DFT results

gas-phase protolysis Mo((CH3)3CN)2(N(CH3)2)2 + N2H4 → Mo((CH3)3CN)2(N(CH3)2)(NH2NH) + HN(CH3)2
functional: PW6B95-D3(BJ)//ωB97X-D3(BJ)
remark: the same calculation in ωB97M-V missed its lab check on transition metals' reaction enthalpies
reaction enthalpy at 298 K: 3.1 kJ/mol

SiO2/GaN stack with interfaces on the polar GaN faces, O atom (bonded to 1 Si at 1.60 Å and 1 Ga at 1.80 Å with an angle of 119°; 5.8 Å from the defect's centre; 1.1 Å into the amorphous SiO2 from the interface at the Ga face (0001) of GaN) at an O vacancy with added H (charge +1; 0.9 Å into the amorphous SiO2 from the interface at the Ga face (0001) of GaN) in a stack
functional: PBEsol ΔSCF on HSE06 geometries
remark: atoms' shifts narrowly missed their lab check; one small model of the interface
core-level O 1s binding-energy shift (relative to the mean line inside the amorphous SiO2 without the defect): -1.20 eV
initial-state part of the O 1s shift (relative to the mean line inside the amorphous SiO2 without the defect): -0.28 eV
final-state (screening) part of the O 1s shift (relative to the mean line inside the amorphous SiO2 without the defect): -0.92 eV

amorphous gallium zinc oxide with an atomic Ga:Zn ratio of 5:1, Ga atom (bonded to 5 O; 3.18 Å from the defect) at an O vacancy (charge +2; the missing O was bonded to 2 Ga and 1 Zn; nearest metals Ga at 1.8 Å, Zn at 2.4 Å, Ga at 2.5 Å, Ga at 3.2 Å and Ga at 3.5 Å)
functional: r²SCAN
remark: not checked against measurements; a learned potential made the glass; without the cell's charged background, about 0.2 eV higher per unit of positive charge; with the core hole its sign may differ
initial-state Ga 1s binding-energy shift (relative to its element's mean in the defect-free film): 0.35 eV
initial-state Ga 1s binding-energy shift (relative to the same atom without the defect): 0.06 eV

monoclinic hafnium oxide, point defect W_i, net spin 1 μB at charge -1 and 0 μB at charge -2
functional: r²SCAN
mass-weighted displacement ΔQ between the charge states (-1/-2): 5.82 amu^½ Å
largest displacement of an atom between the charge states (-1/-2): 0.31 Å

HfSiO4 in I41/amd, B on Si's site next to Si on Hf's site, charge -2, spin 1/2, about Cs symmetry
functional: PBEsol on HSE06 geometries
net spin on all the B atoms: 0.00 electrons
net spin on all the Hf atoms: 0.02 electrons
net spin on all the O atoms: 0.38 electrons
net spin on all the Si atoms: 0.60 electrons

In-Ga-Zn oxide (amorphous, 1:1:4 metal atomic ratio), O atom (bonded to 1 In and 3 Zn; to 2 In and 2 Zn without the defect; 2.72 Å from the defect) at an O vacancy (charge +2; the missing O was bonded to 4 Zn; nearest metals Zn at 1.9 Å, Zn at 2.0 Å, Zn at 2.2 Å, Zn at 2.5 Å and Zn at 3.4 Å)
functional: LAK on r²SCAN geometries
remark: such values missed their lab check; a learned potential made the glass; includes a lasting rearrangement of the glass
quadrupole coupling C_Q of ¹⁷O: 2.84 MHz

3/4-ML Cl-covered GaN(0001) (ML = one Cl per top Ga), reaction Ga(CH3)* + Cl* + CH4(g) → Ga(CH3)2* + HCl(g) at a top Ga atom (originally bonded to 3 N and 2 Cl), 1.05 nm² cell
functional: HSE06-D3(BJ)//r²SCAN+rVV10
remark: not checked against measurements; a state may be metastable; the polar slab has an unscreened field
reaction energy of the ligand's uptake: 4.28 eV

α-cristobalite SiO2(101) with 4.9 single silanols per nm², reaction O-SiHMe2* + O3 → O-SiMe2(OOOH)* (oxidant's insertion; following O-H* + SiH2Me2 → O-SiHMe2* + H2; the grafted Si is bonded to one O of the surface), 1.63 nm² cell
functional: RPBE//r²SCAN+rVV10
remark: not checked against measurements; one determinant describes ozone poorly
activation barrier (from the adsorbed state): -0.01 eV
transition-state energy (relative to the separated reactants): 0.08 eV
reverse barrier: 3.05 eV
overall barrier (largest rise from any state to a later one): 0.09 eV

α-Al2O3 in R-3c, Mg on Al's site next to Zn on Al's site, charge 0, spin 1, about C1 symmetry, nucleus: O with 2 Al at 1.84 to 1.93 Å, 1 Mg at 1.99 Å and 1 Zn at 2.24 Å, with the most spin
functional: HSE
net p spin on the atom (in its PAW sphere): 0.555 electrons

substitutional Cu on Si sites at the (103)[010] symmetric tilt grain boundary of C11b-WSi2, one solute atom per 1.00 nm²
functional: GGA-PBEsol
remark: not checked against measurements
segregation energy from a substitutional site in bulk WSi2 (negative if bound) (most stable site): -0.80 eV

Ni in Fm-3m, B step (close-packed, with a triangular microfacet) on the (111) surface, unreconstructed, one layer high, from the vicinal (331) surface with terraces 5.0 Å wide, for the Ni atom with 9 neighbours within 2.94 Å
functional: GGA-PBEsol
outward displacement from the bulk site (normal to the vicinal surface): -0.01 Å
mean change in its bond lengths from the bulk: -0.8 %
centre of its occupied d states (relative to the Fermi level): -1.85 eV
atomic magnetic moment: 0.71 μB

interstitial O atom in the vicinity of the a-HfO2/a-Al2O3 interface, 0.1 Å into the amorphous Al2O3 from interface 2, bonded to 1 Al + 2 Hf + 1 O at charge 0, bonded to 1 Al + 2 Hf at charge -2
functional: HSE
remark: one site in one model; not converged with the cell's size; this method missed its lab check
effective correlation energy U (charge -1): -0.56 eV

In-Ga-Zn oxide (amorphous, 10:1:1 metal atomic ratio), O atom (neighbours In at 2.11 Å (which has 5 O), In at 2.17 Å (5 O), In at 2.17 Å (6 O), In at 2.18 Å (6 O)), defect-free, quenched sample 6
functional: HSE06 ΔSCF on r²SCAN geometries
remark: not checked against measurements; a learned potential made the glass
core-level O 1s binding-energy shift (relative to its element's mean in the defect-free film): 0.31 eV

InGaZnO4 (R3m) with Mn on 11.1% of the Zn sites (1.4×10²¹ cm⁻³), crystal with Ga and Zn in separate layers, periodic array of neutral dopants, at the undoped r2SCAN lattice, no spin-orbit coupling
functional: LAK on r²SCAN geometries
remark: not checked against measurements; the valence band edge is ill-defined
calculated mean energy of the lowest majority-spin Mn d level in the gap (above the valence band edge): 0.51 eV
calculated bottom of the lowest majority-spin Mn d level in the gap (above the valence band edge): 0.49 eV
calculated top of the lowest majority-spin Mn d level in the gap (above the valence band edge): 0.54 eV
filling of the lowest majority-spin Mn d level in the gap: 100 %
share on Mn of the lowest majority-spin Mn d level in the gap: 76 %

titanium aluminide in P4/mmm, chlorine hopping between interstitial positions, in the fastest direction, along [001]
functional: PBEsol + harmonic transition-state theory on rescaled r²SCAN geometries and vibrations
remark: not checked against measurements; run without spin, though r2SCAN would give the crystal moments; most of the impurity would be trapped at vacancies, so a measured diffusivity would be lower
log10 of the diffusivity in m²/s (100 °C): -28.8
log10 of the diffusivity in m²/s (400 °C): -18.5
log10 of the diffusivity in m²/s (800 °C): -13.7
activation energy of diffusion (Arrhenius slope at 400 °C): 1.72 eV
log10 of the diffusion prefactor D0 in m²/s (400 °C): -5.6

P at the Σ9 (114)[1-10] symmetric tilt grain boundary in fcc Rh, 0.82 solute atoms per nm²
functional: GGA-PBEsol
remark: the same calculation in r2SCAN missed its lab check
segregation energy from its most stable site in bulk Rh (negative if bound) (most stable site): -0.80 eV

reaction SiH3CH3* → SiH2CH3* + H* on Si-terminated PtSi(011) (axes b < a < c) precovered with 4.4 PF3 per nm², 1.58 nm² cell
functional: optB88-vdW//rev-vdW-DF2
remark: the same calculation in rev-vdW-DF2 missed its lab check on clean surfaces' barriers; the layer rearranges into a lower form than its reference; the layer has a lower arrangement that the search missed; counts from the reactant's rearranged layer; the search may have missed a lower arrangement of the layer
activation barrier from the adsorbed reactant: 0.70 eV

rutile SnO2 in P42/mnm, Cr on Sn's site, net spin 1 μB at charge +1 and 2 μB at charge 0
functional: DD-r²SCAN
remark: the spin is unsure; such values missed their lab check
vertical emission energy if radiative (electron capture at charge +1): 2.51 eV
vertical photoionization energy (hole release from charge +1): 1.48 eV

Mo(N(CH3)2)4 adsorbed on Mo(321) precovered with 13.2 O per nm², 1.67 nm² cell
functional: rev-vdW-DF2
remark: the layer has a lower arrangement that the search missed
net Bader charge on the adsorbate: 0.42 e
work function change on adsorption: -1.98 eV
highest harmonic wavenumber of the adsorbate: 3135 cm-1

gas-phase formation of SnBrCl3 and HCl from SnCl4 and HBr by protonolysis
functional: PW6B95-D3(BJ)//ωB97X-D3(BJ)
remark: the same calculation in ωB97M-V missed its lab check on activation energies
activation enthalpy at 298 K (from separated reactants, singlet path): 63.8 kJ/mol

CH3CC* dissociation to CH2CC* + H* on the HfN(100) surface exposing both Hf and N
functional: harmonic transition-state theory on rev-vdW-DF2
remark: this method missed its lab check on barriers
log10 of the forward rate constant in s⁻¹ (200 °C): 2.3
log10 of the forward rate constant in s⁻¹ (300 °C): 4.0
log10 of the forward rate constant in s⁻¹ (400 °C): 5.2
log10 of the backward rate constant in s⁻¹ (300 °C, per site at unit coverages): 2.6

the reaction HCN* → CN* + H* on Ir(111) precovered with 6.8 CN per nm², 1.03 nm² cell
functional: harmonic transition-state theory on optB88-vdW//rev-vdW-DF2
remark: the same calculation in rev-vdW-DF2 missed its lab check on clean surfaces' barriers; the layer rearranges into a higher form than its reference, and a lower one may exist; the barrier may be too high, as the path starts above the reactants' lowest state; the search may have missed a lower arrangement of the layer
log10 of the backward rate constant in s⁻¹ (300 °C, per site at unit coverages): 8.8

Ga2O3 (amorphous), reaction Ga-O + NH3 → Ga-NH2 + H-O of one molecule with one Ga-O bond, at one 1.84 Å bond picked as typical, with the attacked Ga bonded to 4 O, and the leaving O to 3 Ga at angles of 114° and 114° to the bond, at the transition state
functional: r²SCAN+rVV10
remark: a learned potential made the glass; other bonds change too; the attacked bond doesn't fully break
imaginary wavenumber with the rest of the glass held still: 910 cm-1
distance from the attacked Ga to the leaving O: 1.87 Å
distance from the attacked Ga to the molecule's N: 2.34 Å
distance from the molecule's N to the transferred H: 1.43 Å
distance from the leaving O to the transferred H: 1.13 Å

In-Ga-Zn oxide (amorphous, 1:4:1 metal atomic ratio), In atom (bonded to 6 O; 3.84 Å from the defect) at an O vacancy with one H 2.5 Å away (charge +1; as H on metal; the missing O was bonded to 3 Ga; the metals nearest to the vacant site are Ga at 1.8 Å, Ga at 2.2 Å, Ga at 2.3 Å, Zn at 2.8 Å and Ga at 3.1 Å)
functional: r²SCAN
remark: not checked against measurements; a learned potential made the glass; without the cell's charged background, about 0.2 eV higher per unit of positive charge; with the core hole its sign may differ
initial-state In 1s binding-energy shift (relative to its element's mean in the defect-free film): -0.39 eV
initial-state In 1s binding-energy shift (relative to the same atom without the defect): -0.25 eV